Computed values

At the HSE06 hybrid DFT level, Hf<sub>3</sub>Co<sub>2</sub>Si<sub>3</sub> (space group Cmcm, no. 63) shows a volume per atom of 15.0 Å3/atom.

According to r2SCAN meta-GGA, Ba2PtAl (space group R3m) has a volume per atom of 38.7 Å3/atom.